Relaxed structures from a DFT study of interstitial Cu at the perfect screw dislocation in InP (F-43m)

They can include metastable forms and reference structures, such as a clean host or a free molecule. Learned potentials proposed many of the starting structures, and made any amorphous part.

The defect in the dipole's cell (CuIn288P288, charge +2, net moment 1 μB), relaxed in r2SCAN:
577
Lattice="22.1075 -20.4519 2.0873 21.4886 20.4519 -2.0897 0 0 16.707" pbc="T T T"
In 31.32 10.652 -1.025
P 14.398 9.723 -0.812
P 28.892 9.864 -0.788
In 14.39 7.164 -0.709
P 26.477 6.453 -0.593
P 21.648 9.807 -0.569
In 16.802 10.593 -0.642
In 24.052 10.687 -0.609
P 16.804 13.152 -0.617
In 26.459 14.122 -0.642
P 19.249 6.373 -0.54
In 21.648 7.253 -0.518
P 24.053 13.241 -0.542
In 19.21 14.025 -0.517
In 19.27 3.823 -0.375
P 19.19 16.579 -0.361
In 21.59 17.466 -0.334
In 17.093 0.4 -0.043
In 35.248 0.413 -0.038
In 42.373 0.42 0.005
In 24.111 0.461 -0.026
P 21.499 20.011 -0.043
In 6.031 0.499 0.105
P 26.746 -3.798 0.437
In 14.695 -3.077 0.414
P 5.92 3.036 0.416
In 37.456 3.785 0.445
In 29.162 -2.961 0.559
P 35.038 2.896 0.639
P 12.345 -4.048 0.738
In 8.329 3.842 0.681
In 12.285 -6.563 0.817
P 8.33 6.409 0.788
P 31.64 -7.233 0.872
In 32.557 7.232 0.913
P 10.753 9.762 1.024
P 32.548 9.788 1.025
In 10.748 7.196 1.137
P 9.837 -7.246 1.183
In 34.055 -6.433 1.245
P 34.032 -3.853 1.345
P 30.117 6.485 1.261
In 13.183 10.549 1.253
In 27.678 10.732 1.322
P 13.229 2.885 1.38
In 30.056 3.956 1.355
P 15.617 6.329 1.413
P 27.692 13.285 1.412
P 11.152 -0.616 1.522
In 18.02 7.202 1.529
In 25.26 7.298 1.503
P 18.019 9.759 1.46
P 25.273 9.851 1.469
In 20.424 10.634 1.519
In 15.597 13.982 1.469
P 4.947 -3.776 1.638
In 36.456 -3.051 1.64
In 7.346 -2.873 1.561
P 27.689 3.051 1.648
In 15.623 3.772 1.582
P 22.863 6.413 1.58
P 20.421 13.189 1.568
In 22.825 14.069 1.563
P 20.484 2.966 1.746
In 22.874 3.863 1.743
P 22.798 16.62 1.735
P 36.365 -0.5 2.048
In 13.459 0.378 2.005
In 27.671 0.523 2.018
P 18.18 -0.472 2.119
P 25.327 -0.417 2.085
In 20.559 0.424 2.076
In 38.779 0.391 2.101
In 2.39 0.459 2.072
P 7.247 -0.354 2.168
P 20.813 -17.486 2.397
In 23.216 -16.599 2.408
P 23.091 -3.838 2.404
In 18.272 -3.02 2.392
P 15.876 -3.898 2.529
In 25.485 -2.959 2.47
P 38.676 2.93 2.495
In 4.722 3.875 2.522
P 23.183 -14.045 2.563
In 18.346 -13.247 2.602
In 25.592 -13.18 2.646
In 20.739 -9.823 2.616
P 20.723 -7.266 2.563
In 23.127 -6.396 2.576
P 15.93 -14.115 2.705
P 18.329 -10.692 2.667
P 25.588 -10.618 2.677
P 28.002 -7.187 2.735
In 15.889 -6.451 2.667
P 30.462 -3.77 2.743
In 11.037 -3.018 2.697
In 27.997 -9.753 2.821
P 9.554 3.12 2.841
In 33.806 3.78 2.832
In 13.486 -9.856 2.882
P 13.485 -7.305 2.921
In 30.428 -6.364 2.917
P 33.778 6.341 2.949
In 9.491 0.586 3.091
In 31.33 10.683 3.149
P 35.307 -7.35 3.304
In 8.626 -6.322 3.315
P 11.986 6.334 3.275
P 31.353 3.075 3.37
In 11.988 3.764 3.396
In 28.877 7.343 3.362
P 14.398 9.726 3.379
P 28.9 9.886 3.382
P 8.664 -3.753 3.515
In 32.863 -3.104 3.505
In 14.399 7.169 3.476
In 16.804 10.59 3.539
In 26.455 14.11 3.533
P 19.235 6.359 3.638
P 26.487 6.452 3.583
P 21.64 9.8 3.609
In 24.044 10.681 3.567
P 16.807 13.149 3.566
P 24.047 13.234 3.634
P 37.703 -3.911 3.695
P 16.845 2.917 3.723
In 21.635 7.245 3.661
In 19.212 14.026 3.664
In 40.102 -3.025 3.832
In 3.71 -2.945 3.771
P 24.101 3.01 3.845
In 19.246 3.804 3.804
In 26.486 3.905 3.751
P 19.192 16.58 3.824
In 21.59 17.471 3.851
P 28.852 -0.458 4.121
P 40.048 -0.475 4.12
P 3.545 -0.412 4.149
In 16.882 0.382 4.145
In 24.144 0.466 4.148
P 21.784 -0.447 4.168
In 35.347 0.41 4.239
In 42.433 0.424 4.162
In 5.916 0.457 4.24
P 21.506 20.017 4.152
P 14.449 -0.49 4.253
In 31.033 0.763 4.332
P 24.429 -17.449 4.478
In 19.597 -16.64 4.511
P 19.487 -3.878 4.489
In 21.878 -2.994 4.472
In 19.513 -6.431 4.649
P 26.711 -3.814 4.606
In 14.631 -3.034 4.591
P 5.947 3.017 4.594
In 37.475 3.797 4.636
P 19.56 -14.086 4.675
P 26.802 -14.022 4.741
In 21.969 -13.212 4.658
P 21.952 -10.655 4.707
P 17.111 -7.304 4.739
P 24.346 -7.232 4.684
In 29.12 -2.987 4.719
P 33.078 -0.697 4.727
In 14.718 -13.278 4.832
In 17.12 -9.858 4.77
In 24.362 -9.792 4.751
In 26.753 -6.377 4.79
P 35.066 2.906 4.83
In 29.211 -13.18 4.929
P 14.711 -10.728 4.926
P 29.208 -10.622 4.926
P 12.192 -3.776 4.888
In 8.328 3.958 4.902
P 31.641 -7.268 5.047
In 12.23 -6.366 4.986
P 8.316 6.49 4.977
In 32.56 7.249 5.079
In 31.633 -9.833 5.159
P 10.755 9.772 5.203
P 32.55 9.802 5.195
In 10.755 7.21 5.311
P 9.832 -7.208 5.363
In 34.097 -6.612 5.395
P 30.115 6.522 5.422
P 34.173 -4.085 5.468
In 30.102 4.001 5.507
In 13.187 10.542 5.457
In 27.672 10.717 5.499
P 13.21 2.822 5.594
P 15.607 6.307 5.599
P 18.017 9.752 5.641
P 25.267 9.846 5.644
P 27.675 13.267 5.594
In 7.366 -2.918 5.714
In 18.011 7.192 5.709
In 25.259 7.296 5.673
In 20.422 10.633 5.697
P 20.425 13.19 5.748
In 15.6 13.969 5.657
In 22.83 14.074 5.742
P 4.952 -3.792 5.812
In 36.525 -3.092 5.805
P 27.737 3.02 5.82
In 15.608 3.744 5.775
P 22.862 6.411 5.754
P 20.483 2.966 5.917
In 22.871 3.86 5.912
P 22.81 16.628 5.913
In 9.462 0.55 6.042
P 18.186 -0.482 6.214
P 36.608 -0.546 6.194
In 20.562 0.42 6.21
In 27.664 0.464 6.19
P 7.122 -0.414 6.297
P 25.31 -0.425 6.278
In 38.944 0.402 6.263
In 2.404 0.461 6.287
In 13.348 0.342 6.439
P 20.818 -17.486 6.572
In 23.217 -16.603 6.582
P 23.091 -3.84 6.591
In 18.261 -3.024 6.551
P 23.186 -14.049 6.739
P 20.724 -7.263 6.748
P 15.868 -3.908 6.661
In 25.485 -2.965 6.656
P 38.703 2.925 6.672
In 4.723 3.875 6.673
In 18.351 -13.24 6.782
In 25.593 -13.182 6.825
In 20.741 -9.82 6.797
In 15.89 -6.459 6.825
In 23.128 -6.397 6.758
P 15.937 -14.105 6.897
P 18.331 -10.686 6.852
P 25.579 -10.625 6.852
P 27.982 -7.221 6.904
P 30.411 -3.839 6.879
In 13.487 -9.85 7.017
In 27.992 -9.784 6.994
P 13.477 -7.299 7.016
P 33.077 -0.716 6.972
P 9.543 2.983 6.971
In 33.835 3.831 6.999
In 30.402 -6.411 7.085
In 11.041 -3.128 7.13
P 33.783 6.38 7.124
In 31.318 10.658 7.328
In 32.854 -3.238 7.44
In 31.021 0.716 7.404
P 11.969 6.334 7.449
P 35.31 -7.363 7.526
In 8.604 -6.345 7.507
In 11.938 3.768 7.549
In 28.874 7.326 7.545
P 11.148 -0.615 7.613
P 31.373 3.195 7.579
P 14.399 9.713 7.571
P 28.891 9.868 7.561
P 8.613 -3.79 7.729
In 14.391 7.157 7.659
In 16.804 10.584 7.722
In 24.051 10.688 7.744
In 26.458 14.122 7.713
P 19.247 6.375 7.816
P 26.481 6.442 7.751
In 21.646 7.255 7.835
P 21.646 9.809 7.787
P 16.807 13.142 7.755
P 24.051 13.242 7.815
In 19.211 14.02 7.846
P 37.706 -3.928 7.9
In 3.723 -2.929 7.945
P 16.879 2.929 7.906
In 26.481 3.893 7.882
In 40.101 -3.033 8.021
P 24.093 3.005 8.015
In 19.268 3.825 7.979
P 19.191 16.574 8.011
In 21.59 17.465 8.03
In 35.246 0.337 8.188
P 40.068 -0.487 8.337
P 3.632 -0.393 8.34
P 21.74 -0.44 8.35
P 28.961 -0.403 8.325
In 17.091 0.403 8.314
In 24.115 0.462 8.332
P 21.508 20.01 8.335
P 14.764 -0.536 8.403
In 42.436 0.424 8.361
In 6.032 0.5 8.462
In 21.864 -2.987 8.647
P 24.428 -17.445 8.657
In 19.615 -16.629 8.692
P 19.468 -3.867 8.663
In 21.976 -13.207 8.834
In 19.504 -6.422 8.827
P 26.749 -3.798 8.776
In 14.695 -3.075 8.769
P 5.922 3.038 8.772
In 37.442 3.75 8.8
P 19.568 -14.079 8.851
P 26.807 -14.021 8.919
P 21.96 -10.651 8.884
In 17.113 -9.843 8.95
In 24.368 -9.785 8.93
P 17.097 -7.287 8.92
P 24.358 -7.225 8.861
In 29.164 -2.95 8.879
In 14.72 -13.236 9.012
In 26.766 -6.365 8.961
P 35.024 2.823 8.971
In 8.33 3.845 9.036
In 29.209 -13.16 9.14
P 14.694 -10.681 9.103
P 29.21 -10.606 9.115
P 12.345 -4.045 9.093
P 8.331 6.412 9.143
P 31.635 -7.251 9.223
In 12.285 -6.56 9.172
In 31.639 -9.82 9.341
In 32.553 7.245 9.265
P 10.751 9.77 9.382
P 32.548 9.799 9.378
P 9.836 -7.241 9.536
In 10.748 7.203 9.493
In 34.066 -6.489 9.556
P 34.073 -3.929 9.595
P 30.112 6.5 9.606
In 13.173 10.578 9.621
P 13.228 2.887 9.736
In 30.059 3.969 9.688
In 27.68 10.729 9.675
P 15.617 6.332 9.78
In 25.263 7.295 9.846
P 18.02 9.759 9.824
P 25.275 9.848 9.818
P 27.693 13.283 9.766
In 15.584 13.992 9.827
In 7.344 -2.871 9.917
P 11.149 -0.614 9.875
In 15.622 3.774 9.942
P 22.865 6.413 9.931
In 18.021 7.202 9.888
In 20.425 10.634 9.877
P 20.42 13.189 9.931
In 22.824 14.068 9.922
P 4.946 -3.776 9.995
In 36.475 -3.062 9.966
P 27.696 3.053 9.993
P 20.485 2.966 10.097
In 22.874 3.863 10.086
P 22.796 16.619 10.098
P 36.423 -0.509 10.3
In 27.704 0.522 10.339
P 25.356 -0.416 10.43
In 13.456 0.38 10.36
In 20.561 0.423 10.431
In 38.82 0.381 10.408
In 2.396 0.46 10.438
P 18.181 -0.472 10.474
P 7.245 -0.353 10.526
In 18.274 -3.02 10.748
P 20.826 -17.484 10.753
In 23.225 -16.595 10.764
P 23.101 -3.836 10.756
In 25.5 -2.961 10.817
P 38.679 2.917 10.845
P 23.186 -14.042 10.918
P 20.725 -7.267 10.917
In 23.13 -6.394 10.93
P 15.878 -3.896 10.884
In 4.726 3.879 10.877
In 18.339 -13.258 10.957
In 25.593 -13.181 11.001
P 18.327 -10.7 11.021
P 25.584 -10.62 11.031
In 20.737 -9.825 10.97
In 15.891 -6.449 11.022
P 15.923 -14.139 11.058
P 27.987 -7.199 11.084
P 30.412 -3.803 11.062
In 11.036 -3.015 11.051
In 13.487 -9.851 11.237
In 27.991 -9.76 11.174
P 9.555 3.124 11.196
In 33.806 3.776 11.155
P 13.486 -7.301 11.275
In 30.408 -6.381 11.262
P 33.775 6.338 11.292
In 9.49 0.589 11.448
P 33.058 -0.558 11.542
In 31.33 10.684 11.504
In 32.824 -3.102 11.644
P 11.986 6.342 11.63
P 35.284 -7.314 11.675
In 8.627 -6.322 11.669
P 31.329 3.17 11.748
In 28.88 7.34 11.718
P 14.389 9.752 11.743
P 28.9 9.884 11.738
In 11.989 3.771 11.751
In 14.394 7.189 11.835
P 8.664 -3.752 11.869
P 26.485 6.459 11.932
In 16.8 10.603 11.896
In 24.049 10.677 11.919
P 16.794 13.163 11.927
In 26.457 14.107 11.887
P 19.239 6.358 11.993
In 21.639 7.243 12.013
P 21.645 9.797 11.963
P 24.051 13.23 11.987
In 19.202 14.031 12.022
P 37.671 -3.901 12.062
In 3.708 -2.945 12.13
In 31.038 0.726 12.12
P 16.848 2.915 12.077
In 26.468 3.914 12.075
In 40.077 -3.025 12.191
P 24.093 3.007 12.191
In 19.249 3.803 12.156
P 19.171 16.587 12.185
In 21.574 17.471 12.208
P 40.013 -0.476 12.482
P 3.544 -0.413 12.515
P 21.796 -0.448 12.518
P 28.866 -0.412 12.513
In 16.881 0.38 12.499
In 35.293 0.416 12.45
In 42.404 0.419 12.527
In 24.16 0.464 12.491
P 21.479 20.016 12.517
P 14.448 -0.49 12.607
In 5.915 0.458 12.6
P 24.433 -17.447 12.835
P 19.494 -3.878 12.842
In 21.887 -2.994 12.825
In 19.597 -16.641 12.862
In 14.63 -3.033 12.945
P 5.949 3.02 12.95
P 19.559 -14.087 13.029
In 21.968 -13.21 13.012
P 24.352 -7.225 13.039
In 19.516 -6.432 13.003
P 26.734 -3.798 12.958
In 37.463 3.787 12.982
P 26.806 -14.018 13.096
P 21.954 -10.652 13.061
In 17.12 -9.86 13.122
In 24.364 -9.786 13.106
P 17.113 -7.305 13.093
In 26.76 -6.366 13.142
In 29.148 -2.962 13.069
In 14.715 -13.282 13.179
P 12.191 -3.775 13.241
P 35.049 2.894 13.157
In 29.215 -13.17 13.284
P 14.711 -10.731 13.277
P 29.213 -10.611 13.28
In 12.23 -6.365 13.341
In 8.33 3.964 13.257
P 8.319 6.498 13.332
P 31.636 -7.24 13.398
In 32.558 7.236 13.43
In 31.636 -9.808 13.514
P 32.548 9.791 13.547
P 10.754 9.792 13.556
P 9.832 -7.208 13.717
In 34.066 -6.473 13.738
In 10.757 7.225 13.664
P 34.059 -3.919 13.783
Cu 32.934 -0.508 13.768
P 30.111 6.513 13.786
In 13.17 10.61 13.804
P 13.212 2.824 13.947
In 30.041 3.993 13.866
P 15.61 6.308 13.946
In 27.674 10.714 13.855
P 27.677 13.264 13.948
In 25.259 7.295 14.027
P 18.019 9.754 13.991
P 25.269 9.845 13.998
In 20.425 10.633 14.049
In 15.579 14.004 14.008
In 36.457 -3.047 14.149
In 7.368 -2.919 14.068
In 15.61 3.745 14.127
P 22.864 6.409 14.107
In 18.014 7.194 14.061
P 20.426 13.19 14.097
In 22.832 14.072 14.092
P 4.955 -3.795 14.165
P 27.686 3.058 14.178
P 20.483 2.963 14.268
In 22.87 3.859 14.262
P 22.81 16.626 14.26
In 9.465 0.551 14.393
P 36.442 -0.498 14.533
In 27.656 0.529 14.549
P 18.189 -0.485 14.564
P 25.325 -0.418 14.628
In 20.565 0.418 14.558
In 38.829 0.384 14.6
In 2.383 0.459 14.647
P 7.126 -0.414 14.652
In 13.348 0.342 14.793
P 20.812 -17.488 14.925
In 23.213 -16.604 14.935
P 23.103 -3.835 14.946
In 18.262 -3.027 14.902
P 15.869 -3.911 15.013
In 25.502 -2.961 15.008
P 38.684 2.92 15.023
In 4.72 3.875 15.026
P 23.186 -14.049 15.092
In 18.345 -13.244 15.135
P 20.727 -7.262 15.103
In 23.133 -6.393 15.113
P 15.931 -14.112 15.246
In 25.593 -13.179 15.178
P 18.33 -10.689 15.205
P 25.582 -10.621 15.206
In 20.74 -9.82 15.152
In 15.889 -6.462 15.178
In 27.995 -9.775 15.347
P 27.985 -7.21 15.26
P 30.407 -3.81 15.25
P 9.544 2.985 15.324
In 33.815 3.796 15.34
In 13.484 -9.856 15.369
P 13.476 -7.303 15.369
In 30.404 -6.388 15.44
In 11.042 -3.128 15.483
P 33.774 6.355 15.474
P 11.97 6.337 15.798
P 35.27 -7.276 15.875
In 8.605 -6.346 15.861
In 32.819 -3.145 15.869
P 31.332 3.168 15.913
In 11.94 3.771 15.9
In 28.876 7.323 15.909
P 11.148 -0.614 15.967
P 33.022 -0.611 15.968
P 8.614 -3.792 16.082
P 37.657 -3.888 16.246
In 3.723 -2.931 16.295
In 31.019 0.731 16.304
P 16.882 2.926 16.256
In 26.458 3.911 16.266
In 40.066 -3.02 16.375
P 24.081 3.004 16.372
P 39.981 -0.473 16.691
P 3.631 -0.395 16.688
P 21.737 -0.441 16.699
P 28.862 -0.42 16.685
P 14.765 -0.538 16.754
P 24.423 -17.446 17.011
In 19.598 -16.637 17.041
P 19.467 -3.869 17.015
In 21.863 -2.988 16.998
P 19.563 -14.085 17.203
In 21.972 -13.211 17.186
P 21.96 -10.654 17.237
P 24.36 -7.225 17.218
In 19.501 -6.424 17.179
P 26.807 -14.019 17.272
In 17.108 -9.847 17.302
In 24.369 -9.786 17.284
P 17.094 -7.291 17.272
In 26.768 -6.366 17.322
In 14.71 -13.248 17.36
In 29.21 -13.155 17.494
P 14.688 -10.69 17.454
P 29.213 -10.598 17.469
In 31.641 -9.806 17.697
